Calculated properties

Q: What does DFT-PBEsol give for cation-codoped polar orthorhombic HfO2 containing Y (12.5% of cation sites) and Ta (12.5% of cation sites) (stress-free, single Hf24Y4Ta4O64 special quasirandom structure, collective polarization reversal through the Pbcm intermediate with oxygen crossing the cation planes) (remark: not checked against measurements)?
A: The switching barrier is 151.0 meV per formula unit, the energy of the reversed state relative to the start, with the dopants left in place is 0.3 meV per formula unit and the spontaneous polarization (half the charge switched along c) is 67.8 μC/cm².

Q: What does DFT-PBEsol give for Lu2CoGa8 (space group P4/mmm) (DFT-r2SCAN optimised crystal structure)?
A: The product ρλ of resistivity and mean free path (constant mean free path, along a) is 10.7 ×10⁻¹⁶ Ω m², the product ρλ of resistivity and mean free path (constant mean free path, along c) is 27.5 ×10⁻¹⁶ Ω m² and the product ρλ of resistivity and mean free path (constant mean free path, from the conductivity's mean over directions) is 13.4 ×10⁻¹⁶ Ω m².

Task: estimate the DFT-r2SCAN result for the point defect Ti(Be) in wurtzite BeO (space group P6_3mc) (remark: may be far off, from a poor partition).
Answer: Bader charge of the Ti atom (defect charge +2) 2.26 e, Bader charge of the Ti atom (defect charge +1) 1.93 e, Bader charge of the Ti atom (defect charge 0) 1.49 e, Bader charge of the Ti atom (defect charge -1) 1.03 e and Bader charge of the Ti atom (defect charge -4) -1.32 e

Task: estimate the r2SCAN+rVV10 result for the reaction O-H* + Sn(NMe2)4 → O-Sn(NMe2)3* + HNMe2 (first ligand exchange) on hydroxylated m-HfO2(-111) with 2.3 terminal and 2.3 bridging OH groups per nm² (periodic surface cell, 1.31 nm²) (remark: not checked against measurements).
Answer: adsorption energy before reaction (negative if bound) -2.39 eV, reaction energy (from the separated reactants to the separated products) -2.51 eV, reaction energy (from the separated reactants to the separated products, at the best site found) -3.05 eV, reaction energy (from the separated reactants to the adsorbed products, before desorption) -3.17 eV and desorption energy of the gaseous product 0.65 eV

Task: estimate the HSE06 on r2SCAN geometries result for an O atom (neighbours Ga at 1.89 Å (which has 3 O), Ga at 1.93 Å (5 O), Ga at 1.94 Å (4 O); 3.05 Å from the defect) at an O vacancy (charge +1; the missing O was bonded to 3 Ga; nearest metals Ga at 1.8 Å, Ga at 2.5 Å, Ga at 2.7 Å, In at 3.0 Å and Ga at 3.3 Å) in amorphous In-Ga-O with In:Ga = 1:1 (remark: a learned potential made the glass; it may ionize in a larger cell; this form is never the stable one in HSE06).
Answer: net s spin on the atom (in its PAW sphere) 0.008 electrons and net p spin on the atom (in its PAW sphere) 0.034 electrons

Q: What does TASK give for a Si vacancy near the interface of HfO2/SiO2 on Si0.75Ge0.25(001) strained to Si (1.7 Å into the Si0.75Ge0.25 from interface 1, the upper (001) face of Si0.75Ge0.25 against SiO2, at a site bonded to 1 Ge + 3 Si) (remark: one site in one model; a nearby site is lower; a lower state of another sort isn't counted; includes a wider rearrangement of the stack; the same calculation in HSE06 missed its lab check)?
A: The effective correlation energy U (charge 0) is 0.57 eV.

Q: What does CCSD(T)//ωB97X-D3(BJ) give for the gas-phase dissociation SiF2(OMe) → SiF2 + OCH3 (remark: not checked against measurements)?
A: The bond dissociation energy at 0 K is 2.88 eV.

Task: estimate the HSE06 + Boltzmann transport with a constant relaxation time result for LaZn2Al2 (space group I4/mmm) (r2SCAN structure) (remark: the same calculation in r2SCAN missed its lab check on Hall coefficients for a constant mean free path; a component's sign depends on the scattering that is assumed).
Answer: ordinary weak-field Hall coefficient at 295 K (negative if electron-like) (field along a) 4.77 ×10⁻¹⁰ m³/C, ordinary weak-field Hall coefficient at 295 K (negative if electron-like) (field along c) 0.041 ×10⁻¹⁰ m³/C and ordinary weak-field Hall coefficient at 295 K (negative if electron-like) (averaged over directions) 3.20 ×10⁻¹⁰ m³/C

Task: estimate the HSE06 on r2SCAN geometries result for an In atom (neighbours O at 2.09, 2.11, 2.18, 2.24 and 2.31 Å; nearest metal Zn at 3.09 Å; 5.22 Å from the defect) at an O vacancy (charge +1; the missing O was bonded to 2 Ga and 2 Zn; nearest metals Ga at 1.8 Å, Ga at 1.9 Å, Zn at 2.5 Å, Zn at 2.7 Å and Zn at 3.3 Å) in a-In–Ga–Zn–O with cation ratio In:Ga:Zn = 1:1:4 (remark: not checked against measurements; a learned potential made the glass; it may ionize in a larger cell; this method's Ga and In couplings were 30 to 70% too small in two measured radicals; the isotropic part lacks core polarization; this form is never the stable one in HSE06).
Answer: isotropic ¹¹⁵In hyperfine coupling 172 MHz, principal ¹¹⁵In hyperfine value (smallest in size) 169 MHz, principal ¹¹⁵In hyperfine value (middle in size) 169 MHz and principal ¹¹⁵In hyperfine value (largest in size) 176 MHz

Q: What does r2SCAN-D4//ωB97X-D3(BJ) give for the gas-phase dissociative electron attachment e⁻ + InMe(hfac) → In(hfac) + CH3⁻ (hfac: hexafluoroacetylacetonato) (remark: not checked against measurements)?
A: The thermochemical threshold energy at 0 K is 0.79 eV.

Task: estimate the transition-state theory on r2SCAN+rVV10 result for the reaction Si3H8(g) + H* → SiH3* + Si2H6(g) (exchange with a surface group; the molecule's Si atom gives one of its own H atoms to the leaving group, and takes the surface's) at a surface Si atom on H-terminated Si0.75Ge0.25(001)-(2×1), pseudomorphically strained to Si (−1.0%) (periodic surface cell, 2.36 nm²) (remark: not checked against measurements; one random arrangement of the alloy).
Answer: log10 of the rate of crossing the barrier in s⁻¹ (from the gas at 1 Torr, per free site, 400 °C) -10.2, log10 of the rate of crossing the barrier in s⁻¹ (from the gas at 1 Torr, per free site, 600 °C) -7.4, log10 of the rate of crossing the barrier in s⁻¹ (from the gas at 1 Torr, per free site, 800 °C) -5.6, log10 of the rate of crossing the barrier in s⁻¹ (from the gas at 1 Torr, per free site, 1000 °C) -4.4, log10 of the rate constant of crossing the barrier in s⁻¹ (from the adsorbed state, 400 °C) -1.2 and log10 of the rate constant of crossing the barrier in s⁻¹ (from the adsorbed state, 600 °C) 2.1

Q: What does harmonic transition-state theory on optB88-vdW//rev-vdW-DF2 give for the reaction Ru(OH)* → Ru* + OH* on Ru/Si-terminated CsCl-type RuSi(110) (remark: the same calculation in rev-vdW-DF2 missed its lab check on barriers; the surface itself rearranges)?
A: The log10 of the forward rate constant in s⁻¹ (200 °C) is 5.3, the log10 of the forward rate constant in s⁻¹ (300 °C) is 6.6, the log10 of the forward rate constant in s⁻¹ (400 °C) is 7.4 and the log10 of the backward rate constant in s⁻¹ (300 °C, per site at unit coverages) is 8.6.

Q: What does transition-state theory on r2SCAN+rVV10 give for the reaction Ti(NMe2)4 → C8H23N4Ti* + H* (by C-H scission; Ti(NMe2)4 = tetrakis(dimethylamido)titanium) at a full inhibitor layer of butanethiol (bound by BuSH → C4H9S* + ½ H2; 5.7 per nm²) on bare Ru(0001) (1.57 nm² cell, gas at 10 Pa) (remark: not checked against measurements; a surface atom is drawn up, over an unknown barrier; from a constrained structure, not a true saddle; with estimated vibrations)?
A: The Arrhenius activation energy of the reaction from the adsorbed state (250 °C) is 5.00 eV, the log10 of the prefactor of the reaction from the adsorbed state in s⁻¹ (250 °C) is 8.1, the log10 of the rate constant of the reaction from the adsorbed state in s⁻¹ (250 °C) is -40.0 and the log10 of the reaction probability per collision (250 °C) is -54.0.

Task: estimate the transition-state theory on optB88-vdW//r2SCAN+rVV10 result for the reaction O-H* + HfCl4 → O-HfCl3* + HCl at a full inhibitor layer of aniline (bound by aniline + OH* → C6H6N* + H2O; 4.3 per nm²) on amorphous InGaZnO4 with 6.9 OH per nm² (1.16 nm² cell, gas at 10 Pa) (remark: not checked against measurements; from a constrained structure, not a true saddle; one patch of a glass that a learned potential made; the slab has a lower form; the top may be a constrained point on the way into the layer; with estimated vibrations).
Answer: log10 of the rate constant of the reaction from the adsorbed state in s⁻¹ (250 °C) -3.1

Task: estimate the r2SCAN+rVV10 result for wz-GaN:Zn,Ti with 12.5% Zn and 12.5% Ti as percentages of all cation sites (σ = 0, single SQS configuration, Ga36Zn6Ti6N48).
Answer: mean Born effective charge of N (perpendicular to c) -2.72 e and mean Born effective charge of N (along c) -2.89 e

Task: estimate the HISS + one-dimensional multiphonon theory with HSE06 coupling result for the point defect V(O) in quartz (SiO2) (space group P3_221) (net magnetization 0 μB (q = +2), 1 μB (q = +1)) (remark: one charge is never the lowest (negative U); the carrier changes its orbital on the way; one vibration describes it poorly; from an extrapolated curve; other routes probably dominate; such values missed their lab check badly, and real capture can be far faster).
Answer: direct multiphonon capture cross-section at 300 K (electron capture at charge +2) 5.4e-15 cm²